Calculated properties

At the RPBE level, a (11-20)-oriented surface of yttrium orthoaluminate (YAlO3) [R-3c, no. 167] (5.3 Å thick layer) (remark: doubtful: it includes the strain energy of another functional's geometry) shows a surface energy of 1.07 J/m².
At the LDA level, a neutral Te-on-Se antisite (site 1 of 3) in Nb2Se3Te [P3m1, no. 156] (24-atom supercell at +1% equibiaxial strain parallel to (0001), pure elements as reservoirs) (remark: doubtful: it includes the strain energy of another functional's geometry) shows a formation energy of 0.57 eV.